crystal & space group & theory & remark & alloy formation enthalpy from the P-62m parent compounds FeRhGe and FeRhSi [meV/atom] \\
\hline
Fe3Rh3SiGe2 & P-6 & r²SCAN & doubtful: it includes the strain energy of another functional's geometry & 3.403 \\